First-principles data

## BeMg<sub>2</sub>CdTe<sub>4</sub> (P-42m, No. 111)
SCAN results
remark: doubtful: it includes the strain energy of another functional's geometry
energy of mixing from BeCd3Te4 and BeMg3Te4 in the P-43m structure: -0.593 meV/atom

## BeMgCd<sub>2</sub>Te<sub>4</sub> (P-42m, No. 111)
SCAN results
remark: doubtful: it includes the strain energy of another functional's geometry
energy of mixing from BeCd3Te4 and BeMg3Te4 in the P-43m structure: -0.540 meV/atom